## tetragonal Ag3 Li1 [I4/mmm, #139]
r2SCAN results
magnetic moment: 0.00 μB/atom